Calculated properties

| Crystal | System | Method | Remark | Core-level Al 2p3/2 binding-energy shift (relative to the substrate's own line) [eV] |
|---|---|---|---|---|
| hydroxylated α-Al2O3 (0001) facet with bridge-bonded OH at a surface concentration of 15.3/nm² | Al atom (in CH2Al; bonded to C, and to 3 O of the surface) of the adsorbed product of the step O-AlMe2* → O-Al(CH2)* + CH4 (earlier: AlMe3 monomer binds at O-H and loses Me as CH4), coverage 0.73 per nm² | PBEsol ΔSCF on r2SCAN+rVV10 geometries | its lab check passed, but had no case like this; the product may have lower forms | -0.69 |